Simulation summary

transition-state theory on HSE06-D3(BJ)//r2SCAN+rVV10 predicts that the reaction O-H* + SiMe2(OMe)2 → O-SiMe2(OMe)* + MeOH (first ligand exchange) on α-cristobalite SiO2(101) with 4.9 single silanols per nm² (1.63 nm² cell) (remark: r2SCAN+rVV10 missed its lab check on barriers; a higher saddle may lie on the way) has a decadic logarithm of the unimolecular rate constant (s⁻¹) for reaction of the adsorbed complex at 100 °C of -3.0, a decadic logarithm of the unimolecular rate constant (s⁻¹) for reaction of the adsorbed complex at 200 °C of 0.2, a decadic logarithm of the unimolecular rate constant (s⁻¹) for reaction of the adsorbed complex at 300 °C of 2.3 and a decadic logarithm of the unimolecular rate constant (s⁻¹) for reaction of the adsorbed complex at 400 °C of 3.7.